Simulation summary

Ga$_3$PdBa (I4mm) was studied in r2SCAN, where its c-axis resistivity scaling figure of merit (ρ$_{0λ}$) equals 21.80 10⁻¹⁶ Ω m².
Within r2SCAN, PtNb$_2$ (I4/mcm) (with the lattice vectors of Nb$_2$Co) is found to have a c-axis resistivity scaling figure of merit (ρ$_{0λ}$) of 9.926 10⁻¹⁶ Ω m².
Within r²SCAN+D3(BJ), AlB2 (P6/mmm) is found to have a c-axis resistivity scaling figure of merit (ρ$_{0λ}$) of 6.782 10⁻¹⁶ Ω m².
SrCuZn (P4/nmm) was studied in r2SCAN, where its c-axis resistivity scaling figure of merit (ρ$_{0λ}$) equals 33.80 10⁻¹⁶ Ω m².
SnCu$_2$ (P4/nmm) was studied in PBEsol, where its c-axis resistivity scaling figure of merit (ρ$_{0λ}$) equals 9.591 10⁻¹⁶ Ω m².
Within PBEsol, InSc$_2$Te (R3m) (with the lattice vectors of Sc$_2$InSe) is found to have a c-axis resistivity scaling figure of merit (ρ$_{0λ}$) of 25.52 10⁻¹⁶ Ω m².
Within AM05, ordered Mg$_{0.5}$Cd$_{0.5}$ (P4/mmm) is found to have a c-axis resistivity scaling figure of merit (ρ$_{0λ}$) of 7.930 10⁻¹⁶ Ω m².
Within PBEsol, Ta2WRu2 (I4mm) is found to have a c-axis resistivity scaling figure of merit (ρ$_{0λ}$) of 8.812 10⁻¹⁶ Ω m².
NiLa$_2$ (I4/mcm) was studied in r2SCAN, where its c-axis resistivity scaling figure of merit (ρ$_{0λ}$) equals 13.27 10⁻¹⁶ Ω m².
Within r2SCAN, Sn$_2$Cd$_2$LaBa (P$\bar{3}$m1) (with the lattice vectors of BaLaAu$_2$Sn$_2$) is found to have a c-axis resistivity scaling figure of merit (ρ$_{0λ}$) of 99.21 10⁻¹⁶ Ω m².
Within PBEsol, InPdTi (P6$_3$/mmc) is found to have a c-axis resistivity scaling figure of merit (ρ$_{0λ}$) of 5.159 10⁻¹⁶ Ω m².
SnLaO (P4/nmm) was studied in PBEsol, where its c-axis resistivity scaling figure of merit (ρ$_{0λ}$) equals 149.8 10⁻¹⁶ Ω m².